The removal of one surface atom as YF3(g) on Y₂O₃(111) (bixbyite phase, fluorinated, 3.1 μ-F/nm²) + 2.1 adsorbed HF/nm² (in-plane supercell area: 1.94 nm2) was studied in RPBE//r2SCAN+rVV10 (remark: not checked against measurements; an upper bound), where its E_rem, lowest value among the sites found, any ligands sourced from the surface equals 5.46 eV.

Within rev-vdW-DF2//r2SCAN+rVV10, the removal of one surface atom as CCl4(g) on diamond(100)-(2×1), with one H on each dimer atom, after replacing 7.9 H per nm² by Cl (in-plane supercell area: 1.01 nm2) (remark: not checked against measurements; an upper bound) is found to have an E_rem, lowest value among the sites found, any ligands sourced from the surface of 9.55 eV.